First-principles data

formula	space group	theory	result
HfTaNbTe₆	Cm	r²SCAN+D3(BJ)	mean distance from Ta to its 6 nearest neighbours 2.809 Å; mean distance from Nb to its 6 nearest neighbours 2.825 Å
K2TaNbO6	Imm2	HSE06	mean distance from Ta to its 6 nearest neighbours 2.007 Å